Compound & Symmetry & Theory & Remark & Result \\
\hline
Rb2Cr2UO10 & P-1, #2 & r2SCAN shifted to the HSE06 gap & - & static refractive index n(0) 1.87; high-frequency dielectric constant 3.51; real part of the complex refractive index at 589 nm 1.93; long-wavelength birefringence 0.085; double refraction for 589 nm light 0.095; reciprocal dispersive power 20 \\
AgCmSe2 & P-42_1m, #113 & r2SCAN+rVV10 & - & in-plane (ab) electron effective mass 0.34 m_e; electron m* (∥ c) 0.31 m_e \\
Ca2Rh4IrB4 & Fmmm, #69 & r2SCAN meta-GGA & - & bare Drude plasma energy 3.57 eV; lowest bare plasma energy over all polarisations 3.10 eV; lowest plasmon excitation energy 17.02 eV; localized surface plasmon resonance quality factor −ε1/ε2 at 633 nm 0.01; solar energy absorption of an opaque layer 49 %; T_lum (film thickness 10 nm) 27 % \\
MgPdSn & P-62m, #189 & r2SCAN meta-GGA & - & 4d-projected local density of states at the Fermi level per eV per palladium atom 0.14; 5s-projected local density of states at the Fermi level per eV per tin atom 0.053; 5p-projected local density of states at the Fermi level per eV per tin atom 0.45 \\
CaSn(AsO4)2 & C2/m, #12 & r2SCAN meta-GGA & - & elastic tensor component C46 -8.9 GPa \\
NbRu5Ga4 & P4/mmm, #123 & r2SCAN meta-GGA & - & elastic tensor component C11 364 GPa; elastic tensor component C12 162 GPa; elastic tensor component C13 160 GPa; elastic tensor component C33 368 GPa; elastic tensor component C44 102 GPa; elastic tensor component C66 119 GPa \\
Sr2Ni2Zn & C2/c, #15 & r2SCAN meta-GGA & - & plasma frequency ωp 3.09 eV; RMS Fermi velocity 4.11 ×10⁵ m/s; ρλ 22.2 ×10⁻¹⁶ Ω m²; lowest free-carrier plasma energy 2.76 eV; max. plasma freq. 3.63 eV; ρ × λ (best axis) 17.0 ×10⁻¹⁶ Ω m² \\
LiCa2Rh3 & R-3m, #166 & r2SCAN meta-GGA & - & electric field gradient (EFG) Vzz at lithium nuclei -0.27 ×10²¹ V/m²; EFG asymmetry (Li) 0.00; unsigned quadrupole coupling constant (QCC) of Li 0.262 MHz; maximum lithium nuclear quadrupole resonance (NQR) frequency 0.131 MHz; electric field gradient (EFG) Vzz at calcium nuclei -0.99 ×10²¹ V/m²; EFG asymmetry (Ca) 0.00 \\
VMnSb & F-43m, #216 & r2SCAN meta-GGA & - & V magnetic moment -2.19 μB; Mn magnetic moment 3.28 μB \\
C19H13ClF2N2O2 & P-1, #2 & r2SCAN+rVV10 & - & computed smallest valence-to-conduction band separation at the same k-point 2.78 eV \\
Cs3VF8 & P6_3mc, #186 & HSE06 hybrid DFT & - & computed energy band gap 1.69 eV \\
K2S3 (dipotassium trisulfide) & Cmc2_1, #36 & r2SCAN+rVV10 shifted to the HSE06 gap & - & refractive index na at 589 nm 2.37; refractive index nb at 589 nm 1.88; index of refraction along c at a wavelength of 589 nm 2.10 \\
Tb2Ti3Si4 & P4_12_12, #92 & r2SCAN meta-GGA & - & g(EF) 0.61 per eV per atom \\
NiGa(BO3)2 & P-1, #2 & r2SCAN+U & - & DOS effective mass md* of the conduction band 4.5 m_e; conduction band effective density of states Nc at 300 K 2.4e+20 cm^-3; energy difference from the first conduction band to the next with the same spin 2.04 eV; mh 3.0 m_e; hole DOS mass mdh 5.7 m_e; hole effective density of states (Nv) at 300 K 3.4e+20 cm^-3 \\
ZnCr2(SeO3)4 & Pc, #7 & r2SCAN+U & - & atomic volume 13.6 Å^3/atom \\
HfZnGe2 & P4/nmm, #129 & r2SCAN meta-GGA & - & ε2^inter(3 eV) 21; ε2^inter(5 eV) 14 \\
TlCu2F4 & C2/c, #15 & r2SCAN+U & - & per-atom electron population of the occupied Tl(6s) states 1.9; Tl 6s-band center vs. VBM (occupied states) -3.72 eV; per-atom electron population of the occupied Tl(6p) states 0.5; Tl 6p-band center vs. VBM (occupied states) -5.12 eV; per-atom electron population of the occupied Cu(3d) states 9.5; Cu 3d-band center vs. VBM (occupied states) -3.00 eV \\
Zn3AsBr3 & Pm & r2SCAN+rVV10 & - & formation energy -0.72 eV atom⁻¹ \\
Y3Mg4S8 & C2/m, #12 & r2SCAN meta-GGA & - & optical dielectric constant (real part, 633 nm) 4.3; imaginary part of the relative permittivity at 633 nm 0.26 \\
Mg3Ag4 & R-3, #148 & r2SCAN meta-GGA & - & bulk resistivity times mean free path along the axis where the product is largest 10.5 ×10⁻¹⁶ Ω m² \\
K2VH2F8 & P21/c & r2SCAN+U & - & energy offset ΔE to the next same-spin valence band 0.00 eV; separation of the valence-band edges of the two spin channels 2.59 eV \\
Y6CoI10 & P-1, #2 & r2SCAN+rVV10 & - & computed energy band gap 0.33 eV \\
Ca2RhCu3Ga4 & P-4m2, #115 & r2SCAN meta-GGA & metallic, and in good metals electrons carry most of the heat & ratio of bulk to shear moduli (K/G) 2.21; P-wave velocity VP 4.73 km s⁻¹; transverse elastic wave velocity vt 2.51 km s⁻¹; average speed of sound 2.81 km s⁻¹; Debye temperature θD 323 K; minimum lattice thermal conductivity κ_min 0.81 W/mK \\
Ca2PtO4 & Cmmm & r2SCAN meta-GGA & - & band gap pressure coefficient 7.5 meV/GPa; computed band-gap deformation potential dE_g/d ln V -0.78 eV; computed direct-gap volume deformation potential aV -1.54 eV; bulk modulus B 105 GPa \\